Simulation summary

DFT-r2SCAN gives wurtzite gallium phosphide (+1.5% biaxial strain in the (11-20) plane) an E_strained − E_unstrained of 5.363 meV per atom and an average in-plane normal stress (+ tensile, − compressive) of 2.890 GPa.
DFT-PBEsol predicts that CaMgAu2 (P4/mmm) has a Θ_D (elastic) of 208.7 K.
DFT-HSE06 predicts that TiNb2Ta2N5 (P3m1) has a density of states within about 0.2 eV of the Fermi energy of 0.192 states/eV per atom.
rVV10 gives Sn3S4Te2 (P3m1) (remark: without LO-TO splitting) a maximum zone-center phonon frequency (no LO-TO splitting) of 295 cm^-1.
DFT-PBEsol predicts that TaPd6Al (P4/mmm) (remark: without LO-TO splitting) has a maximum zone-center phonon frequency (no LO-TO splitting) of 238 cm^-1.
BEEF-vdW predicts that MgZnSn2O6 (R3) has a computed band gap E_g of 1.90 eV.
DFT-r2SCAN predicts that In5GaN4As2 (P1) has a mean atomic volume of 18.2 Å3/atom.
DFT-PBEsol predicts that SnGe (P-3m1) (+1.6% biaxial strain in the (0001) plane) has a density of states within about 0.2 eV of the Fermi energy of 0.237 states/eV per atom, a mean Fermi velocity ⟨v_F⟩ of 3.989 10⁵ m/s, an E_strained − E_unstrained of 4.134 meV per atom and an average in-plane normal stress (+ tensile, − compressive) of 1.392 GPa.
r²SCAN+D3(BJ) predicts that Ag2ZrCl6 (R-3) (+1% biaxial strain in the (0001) plane) has a lattice parameter along the a axis of 6.651 angstrom, a unit cell dimension c of 17.35 angstrom, a crystal density of 3.895 g/cc, a mean NN distance of 2.503 angstrom, a d_min(Zr–first shell) of 2.477 angstrom and a longest center-to-vertex distance in the Zr coordination polyhedron of 2.477 angstrom.
DFT-HSE06 gives Li2ScBS4 (I-4) (on the lattice of Li2AlBS4) a computed band gap E_g of 3.45 eV.
r²SCAN-L predicts that Ti3In (Pm-3m) has a mean atomic volume of 18.0 Å3/atom.
MACE-MPA-0 (machine-learned potential) gives Y2CoPtB (P4/mmm) (+3% biaxial strain in the (110) plane, other dimensions held) a lowest zone-center optical phonon frequency (negative if imaginary) of -47.35 cm^-1.